Simulation summary

SrBeSbH (space group P3m1) was studied in PBEsol, where its theoretical smallest direct gap equals 2.086 eV.
Within PBEsol, Cd2SiSeS3 (space group P1) (constrained to the Hg2SiSeS3 lattice) is found to have a theoretical smallest direct gap of 1.903 eV.